DFT results

| Crystal | Symmetry | Functional | Result |
|---|---|---|---|
| trigonal Co$_3$AgAl$_4$ | P3m1, #156 | PBEsol | N(E) within ~0.2 eV of E$_F$ 0.846 states/eV per atom; spin polarisation near the Fermi level -42.31 %; maximum atom-resolved spin moment 1.392 Bohr magnetons |
| monoclinic Ta$_5$W$_2$ | C2/m, #12 | SG4 | N(E) within ~0.2 eV of E$_F$ 0.925 states/eV per atom |